Calculated properties

According to r²SCAN+rVV10, the reaction AsH3(g) → AsH2* + H* (dissociative adsorption; AsH2 goes to the Ga atom and H to the Sb atom) at two bonded surface atoms (bare Ga and bare Sb) on clean GaSb(110) (1.58 nm² cell) has a length of the new As-Ga bond in the product of 2.44 Å and a length of the new H-Sb bond in the product of 1.77 Å.